Calculations on Ga6PN5 in Cm, monoclinic with r²SCAN yield a calculated VBM–CBM gap of 0.80 eV.